Computed values

When an extra Ir atom in amorphous SiO2 of ordinary density, built by bond switching (charge +1, mean over cells' lowest sites) is calculated with DFT (r2SCAN) (remark: this method missed its lab check; the glass is a bond-switching model), the shortest Ir–X distance (X = any atom) is 1.95 Å.

We ran DFT (r2SCAN) on an extra Ir atom in amorphous ZrO2 (charge -1, mean over cells' lowest sites) (remark: this method missed its lab check; a learned potential made the glass) and found that its shortest Ir–X distance (X = any atom) is 2.02 Å.

We ran DFT (r2SCAN) on an Ir atom inserted into amorphous MgSiO3 (defect charge +2, energetically preferred site of each cell, arithmetic mean over cells) (remark: this method missed its lab check; a learned potential made the glass) and found that its shortest Ir–X distance (X = any atom) is 1.99 Å.

We ran DFT (r2SCAN) on an Ir atom inserted into amorphous TiO2 (defect charge +2, energetically preferred site of each cell, arithmetic mean over cells) (remark: this method missed its lab check; a learned potential made the glass) and found that its shortest Ir–X distance (X = any atom) is 1.98 Å.